We ran r²SCAN molecular dynamics on one impact of a neutral 25 eV H atom on rearranged form of amorphous Si3N4 with NH2 and NH (incident along the normal, on a line that passes 1.12 Å from N 4.2 Å below the top and 0.41 Å from Si 5.2 Å below the top, slab at 0 K) (remark: not checked against measurements; the slab is thin for this impact; one trajectory, not a mean; a learned potential made the glass) and found that its kinetic energy of the transmitted H is 21.31 eV, its share of its energy that the transmitted H keeps is 85.3 %, its exit angle of the transmitted H (from the normal) is 22 degrees and its scattering angle of the transmitted H (from its incident direction) is 22 degrees.